Simulation summary

| crystal | case | method | result |
|---|---|---|---|
| first transition state in the aqueous oxidation of the Si-Si bond of Si(OSiH3)(SiH3)2-SiH3 (a cluster model of silicon under its native oxide) by HO2⁻ | 3 further explicit waters, etchant at 1 mol/L, multistep oxidation; at this point: Si-O forms | ωB97M-V/SMD//B3LYP-D4 | WBI of the Si–Si bond to the leaving group 0.94; intrinsic atomic orbital (IAO) charge on the Si center 0.48 e; intrinsic atomic orbital (IAO) charge of the departing silicon 0.43 e |
| first transition state in the aqueous cleavage of the Si-Si bond of SiH2F-SiH3 (a cluster model of silicon) by HF | 3 further explicit waters, etchant at 1 mol/L, associative path; at this point: Si-F forms | ωB97M-V/SMD//B3LYP-D4 | WBI of the Si–Si bond to the leaving group 0.98; intrinsic atomic orbital (IAO) charge on the Si center 0.91 e; intrinsic atomic orbital (IAO) charge of the departing silicon 0.36 e; Si-F Wiberg bond order (forming bond) 0.13 |
| first intermediate in the aqueous cleavage of the Si-Si bond of SiF2-Si on an edge of a ten-atom cage cut from silicon and capped with H, as on a (100) face (a cluster model of silicon) by OH⁻ | 3 further explicit waters, etchant at 1 mol/L, associative path; at this point: adduct | ωB97M-V/SMD//B3LYP-D4 | WBI of the Si–Si bond to the leaving group 0.88; intrinsic atomic orbital (IAO) charge on the Si center 1.23 e; intrinsic atomic orbital (IAO) charge of the departing silicon -0.04 e; bond order (Wiberg) of the new Si–O linkage 0.70 |
| the intermediate in the aqueous oxidation of the Si-Si bond of Si(OH)3-SiH3 (a cluster model of silicon) by HO2⁻ | 2 further explicit waters, etchant at 1 mol/L, multistep oxidation; at this point: adduct | ωB97M-V/SMD//B3LYP-D4 | WBI of the Si–Si bond to the leaving group 0.82; intrinsic atomic orbital (IAO) charge on the Si center 1.53 e; intrinsic atomic orbital (IAO) charge of the departing silicon 0.25 e |
| first transition state in the aqueous cleavage of the Si-Si bond of SiH-Si at a corner of a ten-atom cage cut from silicon and capped with H, as on a (111) face (a cluster model of silicon) by HF | 3 further explicit waters, etchant at 1 mol/L, associative path; at this point: Si-F forms and 2 H transfers | ωB97M-V/SMD//B3LYP-D4 | WBI of the Si–Si bond to the leaving group 0.96; intrinsic atomic orbital (IAO) charge on the Si center 0.35 e; intrinsic atomic orbital (IAO) charge of the departing silicon 0.22 e; Si-F Wiberg bond order (forming bond) 0.23 |
| second transition state in the aqueous oxidation of the Si-Si bond of SiH(SiH3)F-SiH3 (a cluster model of silicon) by H2O2 | 3 further explicit waters, etchant at 1 mol/L, multistep oxidation; at this point: Si-O forms, Si-Si breaks, O-O breaks and H transfer | ωB97M-V/SMD//B3LYP-D4 | WBI of the Si–Si bond to the leaving group 0.74; intrinsic atomic orbital (IAO) charge on the Si center 0.88 e; intrinsic atomic orbital (IAO) charge of the departing silicon 0.28 e |
| second intermediate in the aqueous oxidation of the Si-Si bond of SiH2(OH)-SiH(SiH3)2 (a cluster model of silicon) by peracetic acid | 3 further explicit waters, etchant at 1 mol/L, multistep oxidation; at this point: adduct | ωB97M-V/SMD//B3LYP-D4 | WBI of the Si–Si bond to the leaving group 0.94; intrinsic atomic orbital (IAO) charge on the Si center 0.86 e; intrinsic atomic orbital (IAO) charge of the departing silicon -0.05 e |
| first intermediate in the aqueous oxidation of the Si-Si bond of SiH2(OH)-SiH(SiH3)2 (a cluster model of silicon) by H2O2 | 3 further explicit waters, etchant at 1 mol/L, multistep oxidation; at this point: adduct | ωB97M-V/SMD//B3LYP-D4 | WBI of the Si–Si bond to the leaving group 0.89; intrinsic atomic orbital (IAO) charge on the Si center 0.93 e; intrinsic atomic orbital (IAO) charge of the departing silicon -0.06 e |
| aqueous-phase SiH2(OH)-Si(SiH3)(GeH3)2 | before the bond indicated by the dash is attacked | ωB97M-V/SMD//B3LYP-D4 | WBI of the Si–Si bond to the leaving group 0.95; intrinsic atomic orbital (IAO) charge on the Si center 0.91 e; intrinsic atomic orbital (IAO) charge of the departing silicon -0.16 e; E_HOMO -9.358 eV; LUMO energy level (E_LUMO, potentially a diffuse state) 0.706 eV |
| the second transition state in the aqueous cleavage of the Si-Si bond of Si(OSiH3)(SiH3)2-SiH3 (a cluster model of silicon under its native oxide) by OH⁻ | 3 further explicit waters, etchant at 1 mol/L, associative path; at this point: Si-Si breaks | ωB97M-V/SMD//B3LYP-D4 | WBI of the Si–Si bond to the leaving group 0.51; intrinsic atomic orbital (IAO) charge on the Si center 0.95 e; intrinsic atomic orbital (IAO) charge of the departing silicon -0.03 e |
| the second transition state in the aqueous oxidation of the Si-Si bond of SiH2(SiH3)-SiH3 (a cluster model of silicon) by ClO⁻ | 3 further explicit waters, etchant at 1 mol/L, multistep oxidation; at this point: Si-O forms, Si-Si breaks and O-Cl breaks | ωB97M-V/SMD//B3LYP-D4 | WBI of the Si–Si bond to the leaving group 0.82; intrinsic atomic orbital (IAO) charge on the Si center 0.52 e; intrinsic atomic orbital (IAO) charge of the departing silicon 0.32 e |
| first intermediate in the aqueous cleavage of the Si-Si bond of Si(OH)2F-SiH3 (a cluster model of silicon) by OH⁻ | 3 further explicit waters, etchant at 1 mol/L, associative path; at this point: adduct | ωB97M-V/SMD//B3LYP-D4 | WBI of the Si–Si bond to the leaving group 0.86; intrinsic atomic orbital (IAO) charge on the Si center 1.57 e; intrinsic atomic orbital (IAO) charge of the departing silicon 0.24 e |
| second transition state in the aqueous oxidation of the Si-Si bond of SiH(SiH3)2-SiH3 (a cluster model of silicon) by H2O2 with HF | 3 further explicit waters, etchant at 1 mol/L, its parts already together, multistep oxidation; at this point: Si-O forms, Si-Si breaks, O-O breaks and 2 H transfers | ωB97M-V/SMD//B3LYP-D4 | WBI of the Si–Si bond to the leaving group 0.75; intrinsic atomic orbital (IAO) charge on the Si center -0.01 e; intrinsic atomic orbital (IAO) charge of the departing silicon 0.63 e; Si-O Wiberg bond order (forming bond) 0.14 |
| intermediate in the aqueous oxidation of the Si-Si bond of Si(SiH3)2(OH)-SiH3 (a cluster model of silicon) by H2SO5 | 3 further explicit waters, etchant at 1 mol/L, its parts already together, multistep oxidation; at this point: adduct | ωB97M-V/SMD//B3LYP-D4 | WBI of the Si–Si bond to the leaving group 0.92; intrinsic atomic orbital (IAO) charge on the Si center 0.61 e; intrinsic atomic orbital (IAO) charge of the departing silicon 0.35 e |
| the first intermediate in the aqueous cleavage of the Si-Si bond of Si(OH)3-SiH3 (a cluster model of silicon) by F⁻ | 3 further explicit waters, etchant at 1 mol/L, associative path; at this point: adduct | ωB97M-V/SMD//B3LYP-D4 | WBI of the Si–Si bond to the leaving group 0.86; intrinsic atomic orbital (IAO) charge on the Si center 1.56 e; intrinsic atomic orbital (IAO) charge of the departing silicon 0.25 e; bond order (Wiberg) of the new Si–F linkage 0.43 |
| intermediate in the aqueous oxidation of the Si-Si bond of Si(OH)3-SiH3 (a cluster model of silicon) by H2O2 | no further explicit waters, etchant at 1 mol/L, multistep oxidation; at this point: adduct | ωB97M-V/SMD//B3LYP-D4 | WBI of the Si–Si bond to the leaving group 0.83; intrinsic atomic orbital (IAO) charge on the Si center 1.53 e; intrinsic atomic orbital (IAO) charge of the departing silicon 0.28 e |
| second transition state in the aqueous cleavage of the Si-Si bond of SiH2(OH)-SiH2OH (a cluster model of silicon) by HF2⁻ | 3 further explicit waters, etchant at 1 mol/L, associative path; at this point: Si-Si breaks | ωB97M-V/SMD//B3LYP-D4 | WBI of the Si–Si bond to the leaving group 0.31; intrinsic atomic orbital (IAO) charge on the Si center 1.32 e; intrinsic atomic orbital (IAO) charge of the departing silicon 0.26 e |
| the first intermediate in the aqueous cleavage of the Si-Si bond of Si(SiH3)2(OH)-SiH3 (a cluster model of silicon) by F⁻ | 2 further explicit waters, etchant at 1 mol/L, associative path; at this point: adduct | ωB97M-V/SMD//B3LYP-D4 | WBI of the Si–Si bond to the leaving group 0.95; intrinsic atomic orbital (IAO) charge on the Si center 0.56 e; intrinsic atomic orbital (IAO) charge of the departing silicon 0.37 e; bond order (Wiberg) of the new Si–F linkage 0.23 |
| intermediate in the aqueous oxidation of the Si-Si bond of Si(SiH3)2(OH)-SiH3 (a cluster model of silicon) by H2O2 | 1 further explicit water, etchant at 1 mol/L, multistep oxidation; at this point: adduct | ωB97M-V/SMD//B3LYP-D4 | WBI of the Si–Si bond to the leaving group 0.89; intrinsic atomic orbital (IAO) charge on the Si center 0.67 e; intrinsic atomic orbital (IAO) charge of the departing silicon 0.33 e |
| the second transition state in the aqueous cleavage of the Si-Si bond of SiH2(OH)-SiH2SiH3 (a cluster model of silicon) by HF2⁻ | 3 further explicit waters, etchant at 1 mol/L, associative path; at this point: Si-Si breaks | ωB97M-V/SMD//B3LYP-D4 | WBI of the Si–Si bond to the leaving group 0.34; intrinsic atomic orbital (IAO) charge on the Si center 1.31 e; intrinsic atomic orbital (IAO) charge of the departing silicon -0.28 e |
| the first transition state in the aqueous oxidation of the Si-Si bond of SiH2-SiH2 in the ring SiH2(SiH2)3 (a cluster model of amorphous silicon) by peracetic acid | 3 further explicit waters, etchant at 1 mol/L, multistep oxidation; at this point: Si-O forms and 2 H transfers | ωB97M-V/SMD//B3LYP-D4 | WBI of the Si–Si bond to the leaving group 0.91; intrinsic atomic orbital (IAO) charge on the Si center 0.15 e; intrinsic atomic orbital (IAO) charge of the departing silicon 0.47 e |
| the first transition state in the aqueous cleavage of the Si-Si bond of SiH2-Si on an edge of a ten-atom cage cut from silicon and capped with H, as on a (100) face (a cluster model of silicon) by F⁻ | 3 further explicit waters, etchant at 1 mol/L, direct path with no adduct; at this point: Si-F forms and Si-Si breaks | ωB97M-V/SMD//B3LYP-D4 | WBI of the Si–Si bond to the leaving group 0.24; intrinsic atomic orbital (IAO) charge on the Si center 0.82 e; intrinsic atomic orbital (IAO) charge of the departing silicon -0.34 e; Si-F Wiberg bond order (forming bond) 0.54 |
| first intermediate in the aqueous cleavage of the Si-Si bond of Si(SiH3)F2-SiH3 (a cluster model of silicon) by HF2⁻ | 3 further explicit waters, etchant at 1 mol/L, associative path; at this point: adduct | ωB97M-V/SMD//B3LYP-D4 | WBI of the Si–Si bond to the leaving group 0.92; intrinsic atomic orbital (IAO) charge on the Si center 1.22 e; intrinsic atomic orbital (IAO) charge of the departing silicon 0.32 e |
| the first intermediate in the aqueous oxidation of the Si-Si bond of SiF3-SiH3 (a cluster model of silicon) by H2O2 | 3 further explicit waters, etchant at 1 mol/L, multistep oxidation; at this point: adduct | ωB97M-V/SMD//B3LYP-D4 | WBI of the Si–Si bond to the leaving group 0.90; intrinsic atomic orbital (IAO) charge on the Si center 1.65 e; intrinsic atomic orbital (IAO) charge of the departing silicon 0.32 e; bond order (Wiberg) of the new Si–O linkage 0.34 |
| second transition state in the aqueous cleavage of the Si-Si bond of Si(SiH3)(SnH3)(OH)-SiH3 (a cluster model of SiGeSn) by HF2⁻ | 3 further explicit waters, etchant at 1 mol/L, associative path; at this point: Si-Si breaks and 2 H transfers | ωB97M-V/SMD//B3LYP-D4 | WBI of the Si–Si bond to the leaving group 0.31; intrinsic atomic orbital (IAO) charge on the Si center 0.92 e; intrinsic atomic orbital (IAO) charge of the departing silicon -0.19 e |
| second transition state in the aqueous cleavage of the Si-Si bond of SiH-Si at a corner of a ten-atom cage cut from silicon and capped with H, as on a (111) face (a cluster model of silicon) by HF2⁻ | 3 further explicit waters, etchant at 1 mol/L, associative path; at this point: Si-Si breaks and H transfer | ωB97M-V/SMD//B3LYP-D4 | WBI of the Si–Si bond to the leaving group 0.08; intrinsic atomic orbital (IAO) charge on the Si center 0.69 e; intrinsic atomic orbital (IAO) charge of the departing silicon -0.22 e |
| intermediate in the aqueous cleavage of the Si-Si bond of SiH(OH)2-SiH3 (a cluster model of silicon) by F⁻ | 3 further explicit waters, etchant at 1 mol/L, associative path; at this point: adduct | ωB97M-V/SMD//B3LYP-D4 | WBI of the Si–Si bond to the leaving group 0.89; intrinsic atomic orbital (IAO) charge on the Si center 1.29 e; intrinsic atomic orbital (IAO) charge of the departing silicon 0.26 e; bond order (Wiberg) of the new Si–F linkage 0.42 |
| first intermediate in the aqueous cleavage of the Si-Si bond of Si(OH)3-SiH3 (a cluster model of silicon) by NH2O⁻ | 3 further explicit waters, etchant at 1 mol/L, associative path; at this point: adduct | ωB97M-V/SMD//B3LYP-D4 | WBI of the Si–Si bond to the leaving group 0.84; intrinsic atomic orbital (IAO) charge on the Si center 1.53 e; intrinsic atomic orbital (IAO) charge of the departing silicon 0.21 e |
| the second transition state in the aqueous oxidation of the Si-Si bond of SiF2-Si on an edge of a ten-atom cage cut from silicon and capped with H, as on a (100) face (a cluster model of silicon) by H2O2 | 3 further explicit waters, etchant at 1 mol/L, multistep oxidation; at this point: Si-O forms, Si-Si breaks, O-O breaks and H transfer | ωB97M-V/SMD//B3LYP-D4 | WBI of the Si–Si bond to the leaving group 0.67; intrinsic atomic orbital (IAO) charge on the Si center 1.32 e; intrinsic atomic orbital (IAO) charge of the departing silicon -0.05 e |
| aqueous SiF-Si across the dimer of a nine-atom cage cut from Si(100) and capped with H | before any attack on the bond shown by the dash | ωB97M-V/SMD//B3LYP-D4 | WBI of the Si–Si bond to the leaving group 0.94; intrinsic atomic orbital (IAO) charge on the Si center 0.60 e; intrinsic atomic orbital (IAO) charge of the departing silicon 0.01 e; E_HOMO -8.915 eV; LUMO energy level (E_LUMO, potentially a diffuse state) -0.143 eV |
| the first intermediate in the aqueous cleavage of the Si-Si bond of Si(OH)3-SiH2OH (a cluster model of silicon) by F⁻ | 3 further explicit waters, etchant at 1 mol/L, associative path; at this point: adduct | ωB97M-V/SMD//B3LYP-D4 | WBI of the Si–Si bond to the leaving group 0.84; intrinsic atomic orbital (IAO) charge on the Si center 1.52 e; intrinsic atomic orbital (IAO) charge of the departing silicon 0.71 e; bond order (Wiberg) of the new Si–F linkage 0.41 |
| first transition state in the aqueous cleavage of the Si-Si bond of SiH2(OH)-SiH2SiH3 (a cluster model of silicon) by OH⁻ | 3 further explicit waters, etchant at 1 mol/L, associative path; at this point: Si-O forms | ωB97M-V/SMD//B3LYP-D4 | WBI of the Si–Si bond to the leaving group 0.95; intrinsic atomic orbital (IAO) charge on the Si center 0.88 e; intrinsic atomic orbital (IAO) charge of the departing silicon 0.16 e; Si-O Wiberg bond order (forming bond) 0.12 |